Calculated properties

We ran binary-encounter-Bethe (BEB) theory on Hartree-Fock orbitals with an ωB97M-V threshold on gaseous TeO2Br2 (name: dibromodioxotellurium) (remark: not checked against measurements) and found that its total electron-impact ionization cross section at 12 eV is 0.0841 Å², its total electron-impact ionization cross section at 15 eV is 1.18 Å², its total electron-impact ionization cross section at 20 eV is 4.10 Å², its total electron-impact ionization cross section at 30 eV is 8.25 Å², its total electron-impact ionization cross section at 50 eV is 11.8 Å² and its total electron-impact ionization cross section at 70 eV is 12.7 Å².